Simulation summary

According to r²SCAN, HgCaGe (P63mc) has a ρ × λ (worst axis) of 342 ×10⁻¹⁶ Ω m².
According to r²SCAN, Sn4AgPd3La2 (P-4m2) has a ρ × λ (worst axis) of 21.9 ×10⁻¹⁶ Ω m².
According to r2SCAN+rVV10, C8H4Cl2S8 (C2/m) has a ρ × λ (worst axis) of 537 ×10⁻¹⁶ Ω m².
According to r²SCAN, In2Y4CN (P-3m1) has a ρ × λ (worst axis) of 484 ×10⁻¹⁶ Ω m².
At the r²SCAN level, Zn2IrTi5 (I4/mmm) shows a ρ × λ (worst axis) of 36.7 ×10⁻¹⁶ Ω m².
At the r²SCAN level, Al3Co3Si (R-3m) shows a ρ × λ (worst axis) of 10.8 ×10⁻¹⁶ Ω m² and a degree of spin polarization of the current of 28 %.
At the r²SCAN level, Pt3NiGe2 (Ibam) shows a ρ × λ (worst axis) of 41.5 ×10⁻¹⁶ Ω m².
According to r²SCAN, Sc2Cu3Ga5 (Cmc21) has a ρ × λ (worst axis) of 50.1 ×10⁻¹⁶ Ω m².